DFT results

Q: What does PBEsol give for the band of the rock of GeH3 bonded to Ge (mixed with the rock of GeH3 bonded to Si; 2 modes per cell) at the reacting site after the step Ge2H6(g) → GeH3* + GeH3* (at the two atoms of one dimer (bare Si and bare Ge)) on Si(001)-(2×1) slab with the remaining surface sites passivated by hydrogen (2.4 nm² per periodic cell) (remark: not checked against measurements; the product may have lower forms)?
A: The IR band intensity per simulation cell (electric field along the surface normal) is 0.1 km/mol.

Q: What does r²SCAN+rVV10 give for the band of the bend of OH bonded to two Hf (the higher in wavenumber of 2 such; 2 modes per cell) at the reacting site before the step O-H* + Si(nPr)Cl3 → O-Si(nPr)Cl2* + HCl on ($\bar{1}$11) facet of monoclinic HfO$_2$ hydroxylated to 2.3 terminal and 2.3 bridging OH sites per nm² (1.3 nm² per periodic cell) (remark: not checked against measurements)?
A: The IR band intensity per simulation cell (electric field along the surface normal) is 2.0 km/mol.

Q: What does PBEsol give for the band of the bend of OH bonded to Ga (one mode per cell) at the reacting site after the step O-H* + Si(OEt)4 → O-Si(OEt)3* + EtOH on amorphous InGaZnO4 with 6.9 OH per nm² (1.2 nm² cell) (remark: not checked against measurements; one small patch, and a learned potential made the glass; the product may have lower forms)?
A: The IR band intensity per simulation cell (electric field along the surface normal) is 16 km/mol.

Task: estimate the rev-vdW-DF2 result for the band of the rock of CH3 bonded to Si (mixed with the motion of the slab's own bonds; the 3rd highest in wavenumber of 3 such; one mode per cell) at the reacting site after the step O-H* + SiMe3Cl → O-SiMe3* + HCl on amorphous SiO2 with 4.1 OH per nm² (1.5 nm² cell) (remark: not checked against measurements; one small patch, and a learned potential made the glass; the product may have lower forms; less sure, as it couples to atoms that were held).
Answer: IR band intensity per simulation cell (electric field along the surface normal) 0.9 km/mol

Task: estimate the rev-vdW-DF2 result for the band of the antisymmetric C-H stretch of CH2 bonded to C and S (mixed with the antisymmetric C-H stretch of CH3 bonded to C; one mode per cell) at the reacting site after the step EtSH → SEt* + H* (EtSH dissociates at a bond to H) on clean W(110) surface (1.1 nm² per periodic cell) (remark: not checked against measurements; the product may have lower forms).
Answer: IR band intensity per simulation cell (electric field along the surface normal) 0.3 km/mol

Q: What does PBEsol give for the band of the symmetric Mo-C stretch of CH2 bonded to C and three Mo (mixed with the skeletal bend at Mo bonded to C and 10 Mo; one mode per cell) at the reacting site after the step Et* → CH2=CH2* + H* (earlier: Et is adsorbed alone) on clean Mo(110) surface (1.1 nm² per periodic cell) (remark: not checked against measurements; the product may have lower forms)?
A: The IR band intensity per simulation cell (electric field along the surface normal) is 0.0 km/mol.

Q: What does PBEsol give for the band of the scissor of NH2 bonded to Si (one mode per cell) at the reacting site before the step N-H* + SiHCl3 → N-SiHCl2* + HCl on β-Si3N4(0001) with 6.0 NH2 and 6.0 NH per nm² (1.5 nm² cell) (remark: not checked against measurements)?
A: The IR band intensity per simulation cell (electric field along the surface normal) is 29 km/mol.

Task: estimate the r²SCAN+rVV10 result for the band of the bend of OH bonded to Ge (mixed with the antisymmetric N-C stretch of CH3 bonded to N; rock of CH3 bonded to N; one mode per cell) at the reacting site after the step O-H* + Hf(NMe2)4 → O-Hf(NMe2)3* + HNMe2 on Ge(100)-(2×1), with one OH and one H on each dimer, and every OH on the same side of the row (1.3 nm² cell) (remark: not checked against measurements; the product may have lower forms).
Answer: IR band intensity per simulation cell (electric field along the surface normal) 5.0 km/mol